With PET-OMAD-S (machine-learned potential), we obtain for scandium aluminum nitride (Sc5Al2N7) (R-3m) ((0001) biaxial strain, ε = +1.5%) an average κ_L at room temperature of 13.29 W/m-K, a basal-plane (⊥ c) lattice thermal conductivity at room temperature of 13.23 W/m-K, a c-axis κ_lat at room temperature of 13.43 W/m-K and an average lattice thermal conductivity of the isotopically pure crystal at room temperature of 13.30 W/m-K.
Calculations on hafnium antimonide (Hf3Sb) (Pm-3n) (using the Ti3Sb cell parameters) with r²SCAN yield a mean nearest-neighbour distance of 2.677 Å and an average Hf-site bond length (14 nearest neighbors) of 3.022 Å.
With BEEF-vdW, we obtain for gamma titanium aluminide an atomic volume of 16.2 Å³ per atom.
With PET-OMat-S (machine-learned potential), we obtain for the Ru-Co-Ga compound RuCo2Ga (Fm-3m) (remark: without LO-TO splitting) a highest optical phonon frequency at Γ of 220 cm-1.
Calculations on RhAsTe (P213) with DD-RSH-CAM yield a calculated minimum direct band gap of 1.147 eV.
With r2SCAN-L, we obtain for NbSi (Pnma) a N(E) within ~0.2 eV of E_F of 0.561 states/eV per atom.
Calculations on CdSc4P4S (R3m) with PBEsol yield a heat of formation of -0.88 eV per atom.
With r²SCAN, we obtain for the Ti-W-Cu compound Ti2WCu (P4/mmm) (remark: without LO-TO splitting) a highest optical phonon frequency at Γ of 299 cm-1.
With PET-OMat-S (machine-learned potential), we obtain for lutetium molybdenum oxide (Lu2MoO6) (I-42m) a bulk modulus B of 133 GPa.
Calculations on ordered BeSiP1.5Sb0.5 (C2) with PBEsol yield an electron band mass of 0.27 m_e.
With MACE-MPA-0 (machine-learned potential), we obtain for Mg2CaBN3 (P63/mmc) an atomic volume of 14.5 Å³ per atom.
Calculations on Ag2WTe4 (I-42m) with SCAN (remark: doubtful: it includes the strain energy of another functional's geometry) yield a heat of formation of 0.03 eV per atom.
With DD-PBE0, we obtain for the Li-Zr-Pt-Ga compound LiZrPtGa (F-43m) (ε_biax = +4.5% in the (001) plane, all other strains zero) a calculated E_g of 1.31 eV.
With HSE06, we obtain for K3RbGe2As4 (Cm) a heat of formation of -0.46 eV per atom.
With rVV10, we obtain for VSTe (R-3m) a lowest zone-center optical phonon frequency (negative if imaginary) of 24.10 cm-1.
With LDA, we obtain for Al2Ga3P3Se3 (Pm) a hole effective mass (harmonic mean over directions) of 0.566 m_e and an E_mix (ref. Ga5P3Se3 and Al5P3Se3, both Pmm2) of -2.432 meV/atom.